DFT results

## gaseous WF4(NiPr2), name: (diisopropylamido)tetrafluorotungsten
ωB97M-V//ωB97X-D3(BJ) results
remark: not checked against measurements
electron affinity (adiabatic): 1.55 eV

## amorphous GeS2, reaction S-S + NH3 → S-NH2 + H-S of one molecule with one S-S bond, at one 2.02 Å bond picked as typical, with the attacked S bonded to 1 S and 1 Ge, and the leaving S to 1 S and 1 Ge at an angle of 105° to the bond
r2SCAN+rVV10 results
remark: barely checked against measurements; a learned potential made the glass; probably about 0.2 eV too low, to judge by coupled cluster on molecules; the highest of 2 saddles
energy of the activated complex relative to the free gas and the bare glass: 2.31 eV
ΔE‡ relative to the molecule's lowest minimum beside the bond: 2.68 eV

## AlN(10-10), with one NH2 on each top Al and one H on each top N, surface N atom (bonded to 2 H and Al, and to Ga of the adsorbate; donating 2 H bonds to N; 0.1 Å above the adsorbate-free surface's top heavy atom) beside intact adsorbed GaMe3, coverage 1.08 per nm²
r2SCAN+rVV10 results
interatomic distance between bonded N and H atoms: 1.02 angstrom
interatomic distance between bonded N and Al atoms: 1.89 angstrom
interatomic distance of the N-Ga bond (substrate to adsorbate): 2.14 angstrom
r(H···N) of the shortest donated H-bond: 2.33 angstrom

## diffusion of the pair of substitutional Mg and a vacancy on Si sites along the (114)[1-10] symmetric tilt grain boundary in C11b MoSi2
DFT (PBEsol) results
remark: not checked against measurements
migration energy along [1-10]: 2.60 eV
migration energy along [22-1]: 4.85 eV
lowest-direction migration energy relative to bulk: 1.76 eV

## ZrSiO4 [I41/amd, No. 141], fluorine-for-oxygen substitution (FO), total magnetic moment 1 μB for q = 0 and 0 μB for q = -1, metastable configuration at q = 0
HSE06 hybrid DFT results
remark: one charge is never the lowest (negative U); such values missed their lab check
emission FWHM at 0 K for hole capture in charge state -1: 0.75 eV

## W(110) covered by a half-monolayer O adlayer in threefold hollows, (2×1) periodicity, recoil ejection of O from the surface, 9.075 eV recoil of the topmost O atom (3 O-W bonds to the surface) at 50° to the outward normal, random open azimuth, 1.13 nm² supercell, 0 K, one trajectory
r2SCAN molecular dynamics results
local moment μ_O (within atomic spheres, t = 8.17 fs): 0.00 Bohr magnetons
local moment μ_O (within atomic spheres, t = 20.85 fs): 0.88 Bohr magnetons
local moment μ_O (within atomic spheres, t = 38.23 fs): 1.12 Bohr magnetons
local moment μ_O (within atomic spheres, t = 60.04 fs): 1.39 Bohr magnetons
local moment μ_O (within atomic spheres, t = 77.02 fs): 1.46 Bohr magnetons
local moment μ_O (within atomic spheres, t = 97.14 fs): 1.47 Bohr magnetons

## the reaction SiH2I2* → SiHI2* + H* on Si-terminated CoSi2(111) precovered with 6.3 I per nm², 1.12 nm² cell
optB88-vdW//rev-vdW-DF2 results
remark: the same calculation in rev-vdW-DF2 missed its lab check on clean surfaces' barriers; the layer rearranges into a lower form than its reference; the layer has a lower arrangement that the search missed
activation barrier for the back reaction starting from separately adsorbed products: 0.93 eV

## Re [P63/mmc, No. 194], freestanding 4.02 nm (0001) film, at 300 K, for charge transport in the [1-100] direction in a slab of 18 atomic planes
PBEsol + non-self-consistent spin-orbit coupling on rescaled r2SCAN geometries results
remark: not checked against measurements; a lower magnetic state may have been missed
conductance per unit width in the ballistic limit (Fermi energy shifted by -0.2 eV): 58.9 G₀/nm
conductance per unit width in the ballistic limit (Fermi energy shifted by -0.1 eV): 53.2 G₀/nm
conductance per unit width in the ballistic limit (Fermi energy shifted by +0.1 eV): 47.1 G₀/nm
conductance per unit width in the ballistic limit (Fermi energy shifted by +0.2 eV): 47.1 G₀/nm